Computed values

transition-state theory on optB88-vdW//r²SCAN+rVV10 predicts that the reaction O-H* + CoCp(CO)2 → O-Co(CO)2* + CpH (CoCp(CO)2 = dicarbonyl(cyclopentadienyl)cobalt) at a full inhibitor layer of bis(dimethylamino)dimethylsilane (bound by SiMe2(NMe2)2 + H* → SiC4H12N* + C2H7N; 2.1 per nm²) on amorphous SiO₂ surface with an OH density of 4.1 nm⁻² (1.45 nm² cell, gas at 10 Pa) (remark: not checked against measurements; one patch of a glass that a learned potential made; the slab has a lower form; with estimated vibrations) has a common logarithm of the forward reaction rate coefficient (per second, from the adsorbed state) at 250 °C of -7.2. transition-state theory on rev-vdW-DF2//r²SCAN+rVV10 gives the reaction MoCl5 → MoCl5* (in which the surface's Si-Ge bond parts) on Si₀.₅Ge₀.₅(100)-(2×1):H (1 H per dimer atom) (1.22 nm² cell, gas at 10 Pa) (remark: this method missed its lab check on sticking probabilities; a structure isn't fully relaxed; one random arrangement of the alloy; other bonds change too; with estimated vibrations) a common logarithm of the forward reaction rate coefficient (per second, from the adsorbed state) at 250 °C of 3.3. transition-state theory on rev-vdW-DF2//r²SCAN+rVV10 gives the reaction [C4H9S]* + HfCp2Me2 → Me* + [C4H9S]Hf(C5H5)2Me (HfCp2Me2 = bis(cyclopentadienyl)dimethylhafnium) at a full inhibitor layer of butanethiol (bound by BuSH + OH* → C4H9S* + H2O; 3.3 per nm²), less one molecule per cell, on amorphous HfO₂ surface with an OH density of 6.7 nm⁻² (1.19 nm² cell, gas at 10 Pa) (remark: not checked against measurements; an unconfirmed saddle; one patch of a glass that a learned potential made; with estimated vibrations) a common logarithm of the forward reaction rate coefficient (per second, from the adsorbed state) at 250 °C of -0.5. transition-state theory on optB88-vdW//r²SCAN+rVV10 gives the reaction MoO2Cl2 → MoOCl2* + O* on Cu(100) with a c(2×2) Cl overlayer at half-monolayer coverage in fourfold hollows (1.01 nm² cell, gas at 10 Pa) (remark: r2SCAN+rVV10 missed its lab check on sticking probabilities; with estimated vibrations) a common logarithm of the forward reaction rate coefficient (per second, from the adsorbed state) at 250 °C of -8.9. transition-state theory on rev-vdW-DF2//r²SCAN+rVV10 gives the reaction Mo(CO)6 → Mo(CO)5* + CO* at a full inhibitor layer of methanethiol (bound by MeSH → CH3S* + ½ H2; 6.2 per nm²), less one molecule per cell, on bare TiN(100) (1.78 nm² cell, gas at 10 Pa) (remark: not checked against measurements; with estimated vibrations) a common logarithm of the forward reaction rate coefficient (per second, from the adsorbed state) at 250 °C of -4.7. transition-state theory on optB88-vdW//r²SCAN+rVV10 gives the reaction RuO4 → RuO4* (between the inhibitors) at a full inhibitor layer of butanoic acid (bound by nPrCOOH → C4H7O2* + ½ H2; 6.3 per nm²) on clean Ru(0001) (1.57 nm² cell, gas at 10 Pa) (remark: not checked against measurements; from a constrained structure, not a true saddle; the adsorbed precursor is ionized, so this holds only at about one per cell; the inhibitors move aside, over an unknown barrier; the top may be a constrained point on the way into the layer; with estimated vibrations) a common logarithm of the forward reaction rate coefficient (per second, from the adsorbed state) at 250 °C of -13.2. transition-state theory on rev-vdW-DF2//r²SCAN+rVV10 predicts that the reaction MoCl5 → MoCl4* + Cl* at a full inhibitor layer of aniline (bound by aniline + OH* → C6H6N* + H2O; 3.8 per nm²) on disordered RuO2 layer on Ru(0001), with 3.8 OH per nm² (a model of ruthenium's native oxide) (1.57 nm² cell, gas at 10 Pa) (remark: not checked against measurements; from a constrained structure, not a true saddle; its electronic state is in doubt; one patch of a glass that a learned potential made; the adsorbed precursor is ionized, so this holds only at about one per cell; the top may be a constrained point on the way into the layer; with estimated vibrations) has a common logarithm of the forward reaction rate coefficient (per second, from the adsorbed state) at 400 °C of 3.7. transition-state theory on optB88-vdW//r²SCAN+rVV10 predicts that the reaction [C4H9S]* + HfCp(OMe)3 → OMe* + [C4H9S]Hf(C5H5)(OMe)2 (HfCp(OMe)3 = (cyclopentadienyl)trimethoxohafnium) at a full inhibitor layer of butanethiol (bound by BuSH → C4H9S* + ½ H2; 6.1 per nm²) on clean W(110) (1.48 nm² cell, gas at 10 Pa) (remark: not checked against measurements; an inhibitor lifts off the surface, over an unknown barrier; from a constrained structure, not a true saddle; with estimated vibrations) has a common logarithm of the forward reaction rate coefficient (per second, from the adsorbed state) at 250 °C of -57.8. transition-state theory on r²SCAN+rVV10 predicts that the reaction [C5H7O2]* + Ru(tmm)(CO)3 → [C5H7O2]Ru(tmm)(CO)2* + CO (Ru(tmm)(CO)3 = tricarbonyl(trimethylenemethane)ruthenium) at a full inhibitor layer of acetylacetone (enol) (bound by Hacac → C5H7O2* + ½ H2; 3.3 per nm²), less one molecule per cell, on clean Mo(110) (1.54 nm² cell, gas at 10 Pa) (remark: not checked against measurements; from a constrained structure, not a true saddle; the constraint may raise the top; with estimated vibrations) has a common logarithm of the forward reaction rate coefficient (per second, from the adsorbed state) at 250 °C of 1.5. transition-state theory on HSE06-D3(BJ)//r²SCAN+rVV10 predicts that the reaction N-H* + Mo(PhEt)2 → N-Mo(PhEt)(PhEt·H)* (Mo(PhEt)2 = bis(ethylbenzene)molybdenum) on β-Si₃N₄(0001) with 6.0 × 10¹⁴ cm⁻² OH and 6.0 × 10¹⁴ cm⁻² NH (1.50 nm² cell, gas at 10 Pa) (remark: r2SCAN+rVV10 missed its lab check on sticking probabilities; a lower path may exist; a structure isn't fully relaxed; its electronic state is in doubt; the slab has a lower form; with estimated vibrations) has a common logarithm of the forward reaction rate coefficient (per second, from the adsorbed state) at 250 °C of -34.8. transition-state theory on optB88-vdW//r²SCAN+rVV10 gives the reaction Ru(tmm)(CO)3 → C7H5O3Ru* + H* (by C-H scission; Ru(tmm)(CO)3 = tricarbonyl(trimethylenemethane)ruthenium) at a full inhibitor layer of trimethoxy(propyl)silane (bound by Si(nPr)(OMe)3 → SiC6H15O3* + ½ H2; 1.4 per nm²) on clean Co(0001) (1.47 nm² cell, gas at 10 Pa) (remark: not checked against measurements; from a constrained structure, not a true saddle; the inhibitors move aside, over an unknown barrier; the rate leaves out the wait in a deeper state, so may be far too fast; the top may be a constrained point on the way into the layer; with estimated vibrations) a common logarithm of the forward reaction rate coefficient (per second, from the adsorbed state) at 250 °C of 7.6. transition-state theory on rev-vdW-DF2//r²SCAN+rVV10 gives the reaction O-[C3H9Si]* + Hf(NMe2)4 → O-Hf(NMe2)3* + [C3H9Si]NMe2 (Hf(NMe2)4 = tetrakis(dimethylamido)hafnium) at a full inhibitor layer of (dimethylamino)trimethylsilane (bound by SiMe3(NMe2) + H* → SiC3H9* + C2H7N; 2.5 per nm²), less one molecule per cell, on amorphous Si2N2O with 1.7 NH2, 3.4 OH and 3.4 NH per nm² (1.18 nm² cell, gas at 10 Pa) (remark: not checked against measurements; from a constrained structure, not a true saddle; its edge-sharing tetrahedra may be unusually reactive; one patch of a glass that a learned potential made; the slab has a lower form; with estimated vibrations) a common logarithm of the forward reaction rate coefficient (per second, from the adsorbed state) at 250 °C of -17.0. transition-state theory on HSE06-D3(BJ)//r²SCAN+rVV10 gives the reaction Ru(acac)3 → Ru(acac)2* + acac* (Ru(acac)3 = tris(acetylacetonato)ruthenium) on amorphous Al₂O₃ surface with an OH density of 7.2 nm⁻² (2.22 nm² cell, gas at 10 Pa) (remark: r2SCAN+rVV10 missed its lab check on sticking probabilities; a lower, reacted state exists; one patch of a glass that a learned potential made; the slab has a lower form; with estimated vibrations) a common logarithm of the forward reaction rate coefficient (per second, from the adsorbed state) at 250 °C of -7.3.